crystal & space group & system & method & remark & result \\
\hline
Al₂GaP₃ & Cmc2₁ & ordered Cmc21 structure with 44% unlike-atom pairs & MS2 & doubtful: it includes the strain energy of another functional's geometry & energy relative to the Cm order 0.036 meV/atom \\
Mo2SSe3 & - & sheet & LDA & - & calculated smallest direct gap 1.634 eV \\
SrPdF4 & I4/mcm & - & PBEsol & - & mean electron effective mass 1.79 m_e \\
Ni₄PtFeMn₂ & Pmm2 & (010) in-plane biaxial strain of +3%, no out-of-plane cell relaxation & r²SCAN & - & net magnetic moment 1.7 μB/atom \\
CuAu-ordered Ga₂AsP & - & - & PET-OMat-S (machine-learned potential) & - & volume 22 Å³/atom \\
MoWSe₄ & - & 2D sheet, with the lattice vectors of WMoS₄ & r2SCAN+rVV10 & - & electron affinity 3.8 eV \\
NbTaAl₂O₈ & Cm & (010) plane strained biaxially by +2.4% & PBE & - & volume 12 Å³/atom \\
Cr₃W₂Ta₃N₄ & P4mm & under 4 GPa & PBE & - & lattice constant a 3.014 Å; lattice constant c 14.92 Å; density 13.75 g/cm³; mean distance to the nearest neighbour 2.103 Å; shortest distance from N to its first shell of neighbours 1.993 Å; longest distance from N to its first shell of neighbours 2.295 Å \\
TaLi₅O₅ & C2/m & uniaxially strained by -1.6% along [100] & HSE06 & - & calculated band gap 5.2 eV \\
ScInYN3 & P-3m1 & - & LAK & - & mean electron effective mass 0.44 m_e \\
TiAl₂SrO₆ & P4/mmm & - & PBEsol & - & mean electron effective mass 0.88 m_e \\
Hf4Mo2BN & P-3m1 & - & PET-OMat-S (machine-learned potential) & - & formation energy -0.4 eV/atom \\